Task: estimate the HSE06 on r2SCAN+rVV10 geometries result for a free-standing (111) slab of polar orthorhombic (Pca21) HfO2 with 4 cation layers (bulk polarization along c, pristine surfaces) (remark: not checked against measurements; the k-mesh can miss a band edge).
Answer: E_ea relative to the bulk conduction-band edge (positively polarised face) 1.04 eV and bulk-referenced electron affinity (negative polarization face) 2.91 eV

Q: What does rev-vdW-DF2//r2SCAN+rVV10 give for HfI4 on an a-SiO2 slab with surface densities of 2.1 trimethylsiloxy and 2.1 OH per nm² (molecularly adsorbed at 0.69 per nm²) (remark: not checked against measurements; distant slab atoms move, so it may depend on the cell's size; one small patch, and a learned potential made the glass; the surface is metastable, as it has a lower form)?
A: The adsorption energy, negative when adsorption is favourable is -1.00 eV.

Task: estimate the LAK + defect scattering theory result for off-center Ar on Ti's site in TiSi2 (Fddd) (with a the shortest axis and c the longest) (remark: not checked against measurements; a host atom left its site as it relaxed).
Answer: average residual resistivity per at.% over crystal directions, dilute limit 39.4 μΩ cm per at.%

Q: What does r2SCAN meta-GGA give for an In atom (with a share of the trapped electrons; neighbours O at 2.09, 2.14, 2.15 and 2.44 Å; nearest metal In at 2.86 Å; 2.17 Å from the defect) at an O vacancy (charge 0; the missing O was bonded to 2 In and 1 Ga; nearest metals In at 1.0 Å, In at 2.2 Å, Ga at 2.9 Å, Ga at 3.4 Å and Zn at 3.7 Å) in amorphous InGaZnO4 (cooled at 270 K/ps) (remark: a learned potential made the glass; the structure isn't a minimum in HSE06)?
A: The defect-induced increase in the s-electron population of the atom's sphere is 0.10.